Compound  Case  Theory  Remark  Distance between Te and its 4 nearest Si neighbours [Å]
Si  Te<sub>Si</sub> center, neutral  DFT-HSE06  rough, as its electronic state depends on the k-points  2.65